First-principles data

crystal  space group  system  theory  remark  surface energy [J m-2]
ZrTiO4  P-421m  (100) surface, 4.7 Å film  HSE12  doubtful: it includes the strain energy of another functional's geometry  0.94